Calculated properties

Sc$_{2}$Cu$_{3}$Ga in R$\bar{3}$m, rhombohedral by r2SCAN => spectral width of the hyperbolic regime 0.00 eV, ⟨ε$_{2}$^inter⟩ (800–2500 nm) 41